{"formula": "the gas-phase protolysis GaF3 + HBr → GaBrF2 + HF", "xc": "ωB97X-D3(BJ)", "Ga–Br internuclear separation for the new bond in the first-listed product [Å]": 2.23, "Ga–Br Mayer bond order in the first product (new bond)": 1.21, "charge on Ga in the first product from Hirshfeld population analysis [e]": 0.68, "H–F internuclear separation for the new bond in the second-listed product [Å]": 0.93, "MBO of the newly formed H–F bond in product 2": 0.97}